First-principles data

Q: What does PBEsol give for P at the N position in AlN (1 in every 18 substituted)?
A: The computed largest E_g near the Fermi energy is 2.923 eV and the computed HOMO-LUMO energy gap ΔE_HL is 2.923 eV.
In the lab, undoped AlN (2H, P63mc) shows a band gap of 6.2 eV (direct).

Task: estimate the PBEsol0 result for Sb₄Se₃SI₄ (space group No. 6) (remark: doubtful: it includes the strain energy of another functional's geometry).
Answer: enthalpy of mixing ΔH_mix from the P21/m end members SbSI and SbSeI 1.179 meV per atom

Q: What does AM05 give for a (11-20) film of SrAl₂Si₂ (ca. 8 Å thick, in the ordered crystal's own setting, outermost Sr sites occupied by Y) (remark: doubtful)?
A: The density of states within about 0.2 eV of the Fermi energy is 0.460 states/eV per atom.

Q: What does GLLB-SC give for ZrGeO4 (space group C2/m)?
A: The computed minimum direct energy gap is 6.618 eV.